DFT results

Q: What does r2SCAN+rVV10 give for Cmcm TiSi2(010) on F-43m GaAs(100)?
A: The closest atomic contact across the interface is 2.46 Å and the interface dipole Δ is -1.96 eV.

Q: What does r2SCAN+rVV10 give for cubic ZrRh₃(110) on defect chalcopyrite ZnIn₂Se₄(100)?
A: The closest atomic contact across the interface is 2.36 Å and the interface dipole Δ is -1.32 eV.

Task: estimate the r2SCAN+rVV10 result for face-centered cubic Au(111) on tetragonal RbAlF₄(001).
Answer: closest atomic contact across the interface 3.59 Å and interface dipole Δ 0.386 eV

Task: estimate the r2SCAN+rVV10 result for trigonal SiTe₂(011̄1) on rhombohedral LaCuO₂(011̄2).
Answer: closest atomic contact across the interface 1.67 Å and interface dipole Δ 0.722 eV

Q: What does r2SCAN+rVV10 give for cubic CoSi(111) on cubic K₂Se(111)?
A: The closest atomic contact across the interface is 2.34 Å and the interface dipole Δ is 2.92 eV.

Q: What does r2SCAN+rVV10 give for TiSi₂(021) [Cmcm] on hexagonal PrBr₃(101̄0)?
A: The closest atomic contact across the interface is 2.74 Å and the interface dipole Δ is 0.632 eV.

Q: What does r2SCAN+rVV10 give for Fm-3m CdO(100) on P-43m Cu3NbS4(100)?
A: The closest atomic contact across the interface is 1.84 Å.

Task: estimate the r2SCAN+rVV10 result for tetragonal HfSiS(001) on anti-K2NiF4-type Ca₄Bi₂O(001).
Answer: closest atomic contact across the interface 2.97 Å and interface dipole Δ 0.620 eV